First-principles data

An O monovacancy paired with Ga at the Zr position in baddeleyite (ZrO2) (charge +2, spin 1/2, on the O site with 3 Zr at a mean 2.09 Å, about C1 symmetry, nucleus: Zr with 7 O at 2.03 to 2.68 Å, 2.68 Å from the atom with the most spin) was studied in PBEsol on HSE06 geometries, where its ⁹¹Zr nuclear quadrupole coupling constant (NQCC) equals -62.4 MHz and its Voronoi atomic spin population ρ equals -0.005 electrons.